Calculated properties

Crystal & System & Theory & Shortest bond from adsorbate C to surface Ir [Å] & Shortest bond from adsorbate C to surface Al [Å] & Shortest bond from adsorbate O to surface Al [Å] & Shortest bond from adsorbate O to surface Ir [Å] & Longest C-C bond length within the adsorbate [Å] & Longest Ir-O bond length within the adsorbate [Å] \\
\hline
Ir(acac)3 on Ir(211) with 4.4 preadsorbed Al atoms per nm² & 1.82 nm² cell, acac: acetylacetonate & rev-vdW-DF2 & 2.10 & 2.51 & 1.84 & 2.33 & 1.53 & 2.09 \\